gas-phase reaction BCl3 + (CH3)2NNH2 → BCl2NHN(CH3)2 + HCl / ωB97X-D3(BJ) / Δ‡S at 298 K and 1 bar (singlet PES, referenced to separated reactants) -167.2 J/(mol K) / zero-point vibrational energy contribution to the enthalpy of activation from separated reactants along the singlet path -5.3 kJ/mol
the gas-phase reaction Si(CH3)3(N(CH3)2) + cyclo[OSiH2OSiH2] → Si(CH3)3(OSiH2OSiH2N(CH3)2), second reactant: a molecular model of a siloxane ring of two Si; surface modeled: silica / ωB97X-D3(BJ) / Δ‡S at 298 K and 1 bar (singlet PES, referenced to separated reactants) -205.2 J/(mol K) / zero-point vibrational energy contribution to the enthalpy of activation from separated reactants along the singlet path 12.0 kJ/mol
gas-phase ligand exchange Pt(acac)2 + AlH(CH3)2 → PtH(acac) + Al(acac)(CH3)2, acac: acetylacetonate / ωB97X-D3(BJ) / Δ‡S at 298 K and 1 bar (singlet PES, referenced to separated reactants) -171.2 J/(mol K) / zero-point vibrational energy contribution to the enthalpy of activation from separated reactants along the singlet path 2.7 kJ/mol